First-principles data

- AgNOF6 [R3]: the Bethe-Salpeter equation (on r2SCAN's bands) Bethe-Salpeter binding energy Eb of the first singlet exciton 2.615 eV, energy offset ΔE of the lowest optically bright exciton from the lowest singlet state 1288 meV, total oscillator strength of the lowest bright exciton 0.13 per nm³, oscillator strength of the first bright exciton along its strongest polarization direction 0.4 per nm³, exciton singlet–triplet splitting 480.2 meV